Computed values

- ruthenium cobalt silicide RuCo3Si8 [Cmmm, No. 65], pressure: 4 GPa: r²SCAN longest center-to-vertex distance in the Ru coordination polyhedron 2.415 Å, change in cell volume -1.948 %
- intermetallic MgCdPd4Ga2 [P4/mmm, No. 123]: r²SCAN+rVV10 formation enthalpy -0.61 eV per atom
- Mo3TaSe6Te2 [Cm, No. 8], +2% axial strain along [100] at fixed cross-section: r²SCAN DOS near E_F (about ±0.4 eV) 0.376 states/eV per atom
- indium gallium titanium phosphide InGa2TiP4 [P-42m, No. 111]: GGA-PBEsol computed electronic band gap 0.00 eV
- 2H-TaLiS2, uniaxially strained by -0.5% along [1-100]: r²SCAN average Poisson strain 0.107 %
- CdAg2GeSeTe3 [P1, No. 1]: PET-OMat-S (machine-learned potential) (remark: doubtful: a label or description may not fit the structure that was computed) average volume per atom 31.7 A^3/atom
- copper silver bismuth fluoride CuAgBiF8 [Cm, No. 8], uniaxially strained by -0.75% along [100]: SevenNet-l3i5 (machine-learned potential) total energy per atom referenced to zero strain 0.055 meV per atom, axial stress under uniaxial loading (tensile positive) -0.141 GPa
- copper selenide Cu2Se3 [R-3m, No. 166], in the unit cell of Cu2Te3: HSE06+D3(BJ) DOS near E_F (about ±0.2 eV) 0.487 states/eV per atom